gas-phase ligand-exchange reaction Ni(CH2CHCH2)2 + Ga(CH3)3 → Ni(CH2CHCH2)(CH3) + Ga(CH2CHCH2)(CH3)2; ωB97X-D3(BJ); Ni-C distance (reacting bond in the first reactant) 1.97 Å; Ni-C Mayer bond order (reacting bond in the first reactant) 1.75; Hirshfeld charge on the Ni in the first reactant 0.10 e; Ga-C distance (reacting bond in the second reactant) 1.97 Å; Ga-C Mayer bond order (reacting bond in the second reactant) 1.03; Hirshfeld charge on the Ga in the second reactant 0.52 e
gas-phase ligand-exchange reaction NiCl2 + Al(C2H5)3 → Ni(C2H5)Cl + Al(C2H5)2Cl; ωB97X-D3(BJ); Ni-C distance (new bond in the first product) 1.84 Å; Ni-C Mayer bond order (new bond in the first product) 1.03; Hirshfeld charge on the Ni in the first product 0.14 e; Al-Cl distance (new bond in the second product) 2.11 Å; Al-Cl Mayer bond order (new bond in the second product) 1.14; Hirshfeld charge on the Al in the second product 0.56 e